2H-WSe2 (P6_3/mmc), oxygen replacing selenium next to a tungsten vacancy defect, 2H polytype, at the measured lattice, charge -2, atom: Se with 2 W at 2.47 to 2.52 Å, 2.5 Å from the defect / r2SCAN (remark: the ground state's spin is unsure) / ground-state q_Bader(Se): -0.53 e / Δq_Bader(Se) relative to the pristine bulk: 0.02 e